Simulation summary

| Crystal | Case | Theory | Remark | avg. bond length (stretching bonds) [Å] |
|---|---|---|---|---|
| α-cristobalite SiO2(101) surface with 4.9 single silanol groups per nm² | band of the Si-O stretch of OH bonded to Si (mixed with the motion of the slab's own bonds; 3 modes per cell) at the reacting site after the step Mo(CO)6 → Mo(CO)5* + CO, in-plane cell area of 1.6 nm² | rev-vdW-DF2 | the product may have lower forms | 1.635 |